Calculated properties

1. (NH2 + H)/Si(100)-(2×1) (one pair on each dimer, every NH2 on the same side of the row), etch step (*Si)2(*SiH)Si(NH2) + H2O(g) → (*Si)2(*SiH)Si(OH) + NH3(g) (H2O replacing NH2), 1.18 nm² cell: HSE06-D3(BJ)//r2SCAN+rVV10 with a ωB97M-V cluster correction (remark: not checked against measurements) adsorption energy before reaction (negative if bound) -0.50 eV, reaction energy (from the separated reactants to the separated products) -0.41 eV, reaction energy (from the separated reactants to the adsorbed products, before desorption) -0.60 eV, desorption energy of the gaseous product 0.19 eV
2. amorphous SiO2 with 1.4 × 10¹⁴ free OH groups/cm², etch step (*O)3Si(OH) + HF(g) → (*O)3SiF + H2O(g) (HF replacing OH), at the Si that starts bonded to O at 1.62, O at 1.63, O at 1.65 and O at 1.66 Å, whose 1.62 Å bond breaks, 1.45 nm² cell: HSE06-D3(BJ)//r2SCAN+rVV10 with a ωB97M-V cluster correction (remark: not checked against measurements; one patch of a glass that a learned potential made; one site of one small amorphous model; the surface is metastable, as it has a lower form) adsorption energy before reaction (negative if bound) -0.41 eV, reaction energy (from the separated reactants to the separated products) -0.37 eV, reaction energy (from the separated reactants to the adsorbed products, before desorption) -0.44 eV, desorption energy of the gaseous product 0.07 eV
3. β-Si3N4(0001) with 6.0 NH2 and 6.0 NH per nm², etch step (*N)2(*NH)Si(SH) + HF(g) → (*N)2(*NH)SiF + H2S(g) (HF replacing SH), 1.50 nm² cell: r2SCAN+rVV10 (remark: not checked against measurements) adsorption energy before reaction (negative if bound) -0.50 eV, reaction energy (from the separated reactants to the separated products) -0.94 eV, reaction energy (from the separated reactants to the adsorbed products, before desorption) -1.23 eV, desorption energy of the gaseous product 0.29 eV
4. Si0.5Ge0.5(100)-(2×1), with one Cl on each dimer atom, etch step Cl2(g) → 2 Cl (together on the site's own Si), with the surface's Ge-Si (the named bond) and Si-Cl parted (the first reaction of Cl2 near the Si-Ge back bond of (*Ge)(*Si)SiCl2; once the site has reacted with 1 Cl2), 1.22 nm² cell: RPBE//r2SCAN+rVV10 (remark: not checked against measurements; includes the strain of a crowded layer; one random arrangement of the alloy) adsorption energy before reaction (negative if bound) 0.14 eV, reaction energy (from the separated reactants to the product) -0.64 eV
5. p(2×2) buckled-dimer reconstruction of clean Ge(100), etch step CH2F2(g) → CH2F (on 1 Ge) + F (on 1 Ge) (CH2F2 breaking its C-F bond), 1.28 nm² cell: HSE06-D3(BJ)//r2SCAN+rVV10 (remark: not checked against measurements) adsorption energy before reaction (negative if bound) -0.28 eV, reaction energy (from the separated reactants to the product) -1.50 eV
6. bare (0001) surface of α-Al2O3, ligand transfer O* + CCl4 → O-CCl3* + Cl*, which hands Cl to a top Al atom (originally bonded to 3 O), 1.37 nm² cell: r2SCAN+rVV10 (remark: not checked against measurements) adsorption energy before reaction (negative if bound) -0.74 eV
7. bare (-111) surface of monoclinic ZrO2, reaction Hf(NMe2)4 → Hf(NMe2)3* + NMe2* (dissociative adsorption), 1.33 nm² cell: rev-vdW-DF2//r2SCAN+rVV10 (remark: not checked against measurements) adsorption energy before reaction (negative if bound) -3.08 eV, reaction energy (from the separated reactants to the product) -2.65 eV, reaction energy (from the separated reactants to the product, at the best site found) -3.37 eV
8. GaN(10-10) surface with one terminal Ga-F bond per top-layer Ga and one terminal N-H bond per top-layer N, etch step *NH + HBr(g) → Br (on 1 Ga) + *NH-H (HBr splitting its H-Br bond), 0.99 nm² cell: HSE06-D3(BJ)//r2SCAN+rVV10 (remark: not checked against measurements) adsorption energy before reaction (negative if bound) -0.51 eV, reaction energy (from the separated reactants to the product) 0.83 eV